Computed values

Calculations on the (100) facet of MnP-type nickel monosilicide (Pnma) (film 10.2 angstroms in thickness) with DFT (PBE) (remark: doubtful: it includes the strain energy of another functional's geometry) yield a specific surface energy of 2.13 J/m2.

With WC, we obtain for the (001) facet of ditantalum carbide (Pbcn) (film 8.1 angstroms in thickness) (remark: doubtful: it includes the strain energy of another functional's geometry) a specific surface energy of 4.07 J/m2.

Calculations on the (110) facet of zincblende magnesium selenide (film 6.3 angstroms in thickness) with MACE-MPA-0+D3(BJ) (machine-learned potential) yield a specific surface energy of 0.66 J/m2.

With DFT (r2SCAN), we obtain for the (110) facet of Co2HgTi (Fm-3m) (film 4.3 angstroms in thickness) a specific surface energy of 1.64 J/m2.

With DFT (PBEsol), we obtain for the (11-20) facet of C2TaTi (R-3m) (film 9.3 angstroms in thickness) a specific surface energy of 3.91 J/m2.

With DFT (PBEsol), we obtain for the (11-20) facet of Cd2S4SeZn3 (R3m) (film 7.9 angstroms in thickness) a specific surface energy of 0.40 J/m2.

With DFT (PBEsol), we obtain for the (11-20) surface of CoPdNi (P3m1) (6.5 Å film) a specific surface energy of 2.16 J/m2.

Calculations on the (11-20) facet of CuPt-ordered AlAs2Ga (film 6.1 angstroms in thickness) with DFT (PBE) yield a specific surface energy of 0.68 J/m2.

Calculations on the (110) facet of anatase titanium(IV) oxide (I41/amd) (film 5.3 angstroms in thickness) with SevenNet-l3i5 (machine-learned potential) yield a specific surface energy of 0.91 J/m2. As measured, TiO2 (anatase, I41/amd) has a mean surface energy of 0.7 J/m².

With PET-OMat-S (machine-learned potential), we obtain for the (110) surface of B2 FeCo (Pm-3m) (7.9 Å film) a specific surface energy of 2.32 J/m2.

With PET-MAD-S 1.6 (machine-learned potential), we obtain for the (110) surface of GaSb (P4/mmm) (5.8 Å film) a specific surface energy of 0.31 J/m2.

With SevenNet-0 (machine-learned potential), we obtain for the (11-20) facet of Sb2SrZn2 (P-3m1) (film 9.0 angstroms in thickness) a specific surface energy of 0.39 J/m2.

With DFT (PBEsol), we obtain for the (10-10) surface of wurtzite AlP (P63mc) (10.0 Å film) a specific surface energy of 0.88 J/m2.

With DFT (PBE), we obtain for the (100) facet of GaIn2N3 (I-4m2) (film 5.2 angstroms in thickness) a specific surface energy of 1.41 J/m2.

Calculations on the (110) facet of boron antimonide (F-43m) (film 7.5 angstroms in thickness) with PET-MAD-S 1.6 (machine-learned potential) yield a specific surface energy of 1.38 J/m2.

With DFT (PBE), we obtain for the (0001) surface of Mn3Ir (P63/mmc) (4.0 Å film) (remark: doubtful: it includes the strain energy of another functional's geometry) a specific surface energy of 2.51 J/m2.